## Ni-decorated Σ3 (112)[1-10] coherent twin boundary of bcc Mo, substituting for Mo, 1.37 solute atoms per nm²
r²SCAN + Landauer transport results
remark: this method missed its lab check on pure metals' clean boundaries; may not be converged
specific resistance added to the clean boundary's: 0.048 fΩ m²
specific resistance: 0.709 fΩ m²
mean electron reflection probability: 45.9 %
Landauer conductance per area: 0.6484 ×10¹⁵ S/m²

## Co at the Σ5 (210)[001] symmetric tilt grain boundary in fcc Cu, substituting for Cu, 7.0 solute atoms per nm²
r²SCAN + Landauer transport results
remark: this method missed its lab check on pure metals' clean boundaries; the solute hardly binds there; the solute's site lies off the boundary plane; the functionals differ widely on the added resistance; what a magnetic solute adds depends strongly on the functional
specific resistance added to the clean boundary's: 0.13 fΩ m²
specific resistance: 0.272 fΩ m²
mean electron reflection probability: 23.9 %
Landauer conductance per area: 0.8802 ×10¹⁵ S/m²

## interstitial B at the (101) twin boundary of C54-TiSi2, 1.24 solute atoms per nm², with a the shortest axis and c the longest
r²SCAN + Landauer transport results
remark: this method missed its lab check on pure metals' clean boundaries; the solute hardly binds there; the solute's site lies off the boundary plane; may not be converged
specific resistance added to the clean boundary's: 0.33 fΩ m²
specific resistance: 1.31 fΩ m²
mean electron reflection probability: 45.8 %
Landauer conductance per area: 0.3489 ×10¹⁵ S/m²

## L12 Al3Sc Σ5 (210)[001] symmetric tilt boundary with Ru replacing Sc, 0.89 solute atoms per nm²
PBEsol + Landauer transport results
remark: the same calculation in r2SCAN missed its lab check on pure metals' clean boundaries; may not be converged; the boundary changed form in its last relaxation
specific resistance added to the clean boundary's: 0.34 fΩ m²
specific resistance: 1.82 fΩ m²
mean electron reflection probability: 51.3 %
Landauer conductance per area: 0.2817 ×10¹⁵ S/m²

## substitutional Ni on the Ru site at the Σ5(310)[001] symmetric tilt grain boundary of CsCl-type RuAl, 3.55 solute atoms per nm²
r²SCAN + Landauer transport results
remark: this method missed its lab check on pure metals' clean boundaries; the solute hardly binds there; the solute's site lies off the boundary plane; may not be converged
specific resistance added to the clean boundary's: 0.080 fΩ m²
specific resistance: 2.48 fΩ m²
mean electron reflection probability: 76.4 %
Landauer conductance per area: 0.3085 ×10¹⁵ S/m²

## B-doped Σ3 (111)[1-10] coherent twin grain boundary of fcc Ir, interstitial, 3.12 solute atoms per nm²
r²SCAN + Landauer transport results
remark: this method missed its lab check on pure metals' clean boundaries; the solute hardly binds there; the solute's site lies off the boundary plane; may not be converged
specific resistance added to the clean boundary's: 0.0762 fΩ m²
specific resistance: 0.174 fΩ m²
mean electron reflection probability: 24.8 %
Landauer conductance per area: 1.425 ×10¹⁵ S/m²

## Sn substituting for Ni at the (110) twin boundary in MnP-type NiSi, 1.47 solute atoms per nm²
PBEsol + Landauer transport results
remark: the same calculation in r2SCAN missed its lab check on pure metals' clean boundaries; may not be converged
specific resistance added to the clean boundary's: 0.020 fΩ m²
specific resistance: 1.17 fΩ m²
mean electron reflection probability: 41.9 %
Landauer conductance per area: 0.3585 ×10¹⁵ S/m²

## substitutional S on the Ni site at the Σ5(310)[001] symmetric tilt grain boundary of CsCl-type NiAl, 3.86 solute atoms per nm²
LAK + Landauer transport results
remark: the same calculation in r2SCAN missed its lab check on pure metals' clean boundaries; may not be converged
specific resistance added to the clean boundary's: 0.778 fΩ m²
specific resistance: 1.37 fΩ m²
mean electron reflection probability: 57.8 %
Landauer conductance per area: 0.4210 ×10¹⁵ S/m²

## interstitial C at the asymmetric 35.4° grain boundary (1 -4 1)/(-11 -4 5) (Σ27) in fcc Rh, site ranked 117 of 129 from the most stable by a learned potential, 1.09 solute atoms per nm²
r²SCAN + Landauer transport results
remark: this method missed its lab check on pure metals' clean boundaries
specific resistance added to the clean boundary's: 0.039 fΩ m²
specific resistance: 0.484 fΩ m²
mean electron reflection probability (incident from the (1 -4 1) grain): 53.4 %
mean electron reflection probability (incident from the (-11 -4 5) grain): 53.1 %
Landauer conductance per area: 1.100 ×10¹⁵ S/m²

## H at the asymmetric 31° grain boundary (-5 -3 4)/(-3 2 1) in θ-CuAl2, lowest arrangement found, 3.63 solute atoms per nm²
PBEsol + Landauer transport results
remark: the same calculation in r2SCAN missed its lab check on pure metals' clean boundaries
specific resistance added to the clean boundary's: 0.167 fΩ m²
specific resistance: 1.10 fΩ m²
mean electron reflection probability (incident from the (-5 -3 4) grain): 52.6 %
mean electron reflection probability (incident from the (-3 2 1) grain): 51.1 %
Landauer conductance per area: 0.4717 ×10¹⁵ S/m²

## aluminum replacing silicon at a (112)[1-10] symmetrical tilt boundary in C11b MoSi2, 2.44 solute atoms per nm²
LAK + Landauer transport results
remark: the same calculation in r2SCAN missed its lab check on pure metals' clean boundaries; may not be converged; sensitive to the cell, as the crystal has few channels
specific resistance added to the clean boundary's: 16.4 fΩ m²
specific resistance: 32.8 fΩ m²
mean electron reflection probability: 79.2 %
Landauer conductance per area: 0.02417 ×10¹⁵ S/m²

## H at a (11-23)[1-100] STGB in hcp Ru, interstitial, 3.63 solute atoms per nm²
PBEsol + Landauer transport results
remark: the same calculation in r2SCAN missed its lab check on pure metals' clean boundaries; the solute changed the boundary's structure; may not be converged
specific resistance added to the clean boundary's: -0.050 fΩ m²
specific resistance: 0.597 fΩ m²
mean electron reflection probability: 50.8 %
Landauer conductance per area: 0.8510 ×10¹⁵ S/m²

## Co at the Σ3 (111)[1-10] symmetric tilt grain boundary in bcc W, interstitial, 5.75 solute atoms per nm²
r²SCAN + Landauer transport results
remark: this method missed its lab check on pure metals' clean boundaries; may not be converged
specific resistance added to the clean boundary's: -0.25 fΩ m²
specific resistance: 1.22 fΩ m²
mean electron reflection probability: 50.7 %
Landauer conductance per area: 0.4162 ×10¹⁵ S/m²

## Zn substituting for Si at the Σ11 (113)[1-10] symmetric tilt grain boundary in fluorite CoSi2, 2.13 solute atoms per nm²
PBEsol + Landauer transport results
remark: the same calculation in r2SCAN missed its lab check on pure metals' clean boundaries; may not be converged
specific resistance added to the clean boundary's: -0.58 fΩ m²
specific resistance: 1.30 fΩ m²
mean electron reflection probability: 51.2 %
Landauer conductance per area: 0.3951 ×10¹⁵ S/m²